DFT results

NaCrSe2 (R-3m), (10-17) surface
functional: r2SCAN
surface energy per unit area: 0.52 J/m2

(100) AgBI4 surface (#82)
functional: r2SCAN
surface energy per unit area: 0.09 J/m2

(0001) AcMgAgSb2 surface (#156)
functional: r2SCAN+rVV10
remark: may be polar
surface energy per unit area: 0.69 J/m2

Ti8C3N4 (C2/m), (20-1) surface
functional: r2SCAN
surface energy per unit area: 1.70 J/m2

(10-3) Cs8MoAs14S4 surface (#5)
functional: r2SCAN+rVV10
surface energy per unit area: 0.14 J/m2

(0001) BiScIrO6 surface (#146)
functional: r2SCAN
remark: may be polar
surface energy per unit area: 0.74 J/m2

(110) chalcopyrite CGSe surface
functional: r2SCAN
surface energy per unit area: 0.42 J/m2

(104) LaMn2Si2 surface (#139)
functional: r2SCAN
surface energy per unit area: 1.31 J/m2

(0001) Fe3Co4 surface (#146)
functional: r2SCAN
surface energy per unit area: 2.40 J/m2

PbSnS3 (Pnma), (102) surface
functional: r2SCAN+rVV10
surface energy per unit area: 0.41 J/m2

strontium dioxide (SrO2) (#139), (001) surface
functional: r2SCAN
surface energy per unit area: 0.32 J/m2

(114) CrRu4Ga3 surface (#139)
functional: PBEsol
surface energy per unit area: 2.20 J/m2